DFT results

NaZr6C2 [R-3m], (0001) surface by r²SCAN => work function 3.12 eV
Cu3 Te1(0001) surface [R-3m, #166] by r²SCAN => work function 4.81 eV
B4 Ga2 Mo2 Ta1(010) surface [Immm, #71] by r²SCAN => work function 3.96 eV
Bi2 Cu1 Sb2(01-18) surface [R-3m, #166] by r²SCAN+D4 => work function 4.24 eV
damiaoite (PtIn$_{2}$), (110) face by r²SCAN => work function 4.42 eV
Al1 Re4 V3(314) surface [I4/mmm, #139] by r²SCAN => work function 4.43 eV
Au2 Mo3 Si6(001) surface [Immm, #71] by r²SCAN => work function 4.93 eV
C1 Hf1 Lu2 O2(10-10) surface [P6$_{3}$/mmc, #194] by r²SCAN => work function 3.01 eV
Os2 P2 Th1(10-1) surface [C2/c, #15] by r²SCAN => work function 3.24 eV
Ga2 Ni1(110) surface [Fm-3m, #225], spin-restricted by r²SCAN => work function 4.66 eV
Ir1 O4 Pd1(10-1) surface [P2/m, #10] by r²SCAN => work function 6.90 eV
Cs1 O6 V3(001) surface [P2$_{1}$/m, #11] by r²SCAN => work function 1.51 eV
Al1 Fe3 Si2(102) surface [P4/mmm, #123], spin-restricted by r²SCAN => work function 4.48 eV
Ga2 Ni3 Zn1(0001) surface [P6/mmm, #191], alternate slab termination, spin-restricted by r²SCAN => work function 4.32 eV
Al1 Pt5 Zr1(001) surface [P4/mmm, #123] by GGA-PBEsol => work function 4.57 eV
ScHf2TaC4 [R-3m], (01-18) surface by r²SCAN => work function 4.04 eV
Al1 Ge1 Hf1 Zn1(101) surface [Pmmm, #47] by r²SCAN => work function 4.17 eV
Ir3 Sn7(321) surface [Im-3m, #229] by LDA => work function 4.64 eV
Hf1 Si1 Zr2(130) surface [P4$_{2}$/n, #86] by r²SCAN => work function 3.59 eV
Ti1 W3(110) surface [Fm-3m, #225] by r²SCAN => work function 4.79 eV
Ge3 Zr2(011) surface [Pmmn, #59] by r²SCAN => work function 4.26 eV
Ca1 Hf2 N3(01-12) surface [P-3m1, #164] by r²SCAN => work function 1.74 eV
VPt8 [I4/mmm], (211) surface by r²SCAN => work function 5.11 eV
Ge34 Sb5(001) surface [P-1, #2] by r²SCAN+rVV10 => work function 4.73 eV
Ir2 O1 Sc6(010) surface [P2$_{1}$/c, #14] by r²SCAN => work function 2.84 eV
Ag6 Al2 Mg1(01-12) surface [P-3m1, #164] by r²SCAN => work function 4.30 eV
Al4 Pt1 Sr1(102) surface [Pmma, #51] by r²SCAN => work function 3.73 eV
Cu1 Ir1 Nb1 Ni4 Te2(100) surface [C2/m, #12], spin-restricted by r²SCAN => work function 4.28 eV
Ca2 Ni1 Si3(012) surface [Fmmm, #69], spin-restricted by r²SCAN => work function 3.78 eV
Pd2 Zr1(001) surface [I4/mmm, #139] by r²SCAN => work function 4.49 eV
Al2 Fe4 Ti1 W1(112) surface [P4/mmm, #123], spin-restricted by r²SCAN => work function 4.70 eV
Hf2 Li1 Se6 Zr1(0001) surface [P-31m, #162] by r²SCAN => work function 3.57 eV